{"compound": "Ga2GeBi", "space_group": "#122", "system": "(110) slab, 4.2 Å thick film", "method": "DFT (r2SCAN)", "surface energy [J/m2]": 0.51}
{"compound": "SrYAgSSe2", "space_group": "Cmcm", "system": "(110) surface, 3.9 Å film", "method": "r²SCAN+rVV10", "electron affinity [eV]": 3.47}